Computed values

According to r2SCAN+D3(BJ), ZrSnSe₂Te₂ (P3̄m1) ((0001) in-plane biaxial strain of -1.5%) has a strain normal to the (0001) plane of 0.752 %.

At the MACE-MPA-0 (machine-learned potential) level, K2SrSb2O7 (I4/mmm) shows a shear modulus (Hill average) of 47.76 GPa, a Young's modulus (Hill average) of 114.2 GPa, an elastic constant C11 of 195.6 GPa, an elastic constant C12 of 35.62 GPa, an elastic constant C13 of 24.45 GPa and an elastic constant C33 of 70.50 GPa.